DFT results

According to optB86b-vdW on r2SCAN geometries, solute W atoms in Al1 Os1 (Pm3̄m, no. 221) (element-rich limits at μi = μi(pure element) or where a vacancy formation energy reaches zero, other compounds neglected) (remark: the same calculation in r2SCAN missed its lab check; may not be converged with the cell's size; this route is in doubt) has a Q (V_Os mechanism, equilibrium, Os-rich, from the most stable site) of 5.56 eV and an equilibrium activation energy Q for diffusion via Os vacancies in the Al-rich limit, measured from its lowest-energy site of 3.34 eV.